Calculated properties

Formula; Symmetry; System; Method; Remark; Result
LuGa3O6; No. 10; -; PET-MAD, harmonic, on a structure that the potential relaxed and DFT didn't; -; "lowest Γ-point optical phonon frequency from a machine-learned potential (negative if imaginary) 75 cm^-1; highest zone-centre mode wavenumber from an ML force field neglecting LO/TO splitting 730 cm^-1; lowest vibrational wavenumber among modes that double the unit cell (machine-learned force field, negative when imaginary) 30 cm^-1; MLIP minimum phonon frequency ω_min (negative if imaginary, otherwise 0) 0 cm^-1; highest phonon wavenumber calculated with a machine-learning force field 751 cm^-1; MLIP-predicted mean phonon wavenumber 361 cm^-1"
TiZnSn6; No. 57; -; r2SCAN; -; "calculated density 6.90 g/cm3; decomposition energy (negative if stable) 77 meV per atom; E_coh 3.24 eV atom⁻¹; N(EF) 0.26 per eV per atom"
YTh2MnC3; No. 123; (110) face; r2SCAN; -; surface energy σ 0.94 J/m^2
SrSnSe2; No. 123; (001) face; r2SCAN+rVV10; may be polar; surface energy σ 0.46 J/m^2
ZrFeP; No. 62; -; r2SCAN; -; "largest site-resolved magnetic moment 2.31 μB; magnetisation μ0M 0.00 T; absolute spin polarisation at the Fermi level 0.00 %; magnetic energy difference ΔE = E_other − EFM (lowest-energy other order) -74 meV per magnetic atom"
Al5N4; No. 82; -; r2SCAN; -; "calculated density 3.07 g/cm3; decomposition energy (negative if stable) 308 meV per atom; E_coh 5.27 eV atom⁻¹; N(EF) 0.11 per eV per atom"
SrPt3Se4; No. 223; (110) face; r2SCAN+rVV10; -; surface energy σ 0.85 J/m^2
Au2IrWSe6; No. 11; non-spin-polarized; r2SCAN+rVV10; -; "calculated density 9.20 g/cm3; E_coh 4.24 eV atom⁻¹; N(EF) 0.21 per eV per atom"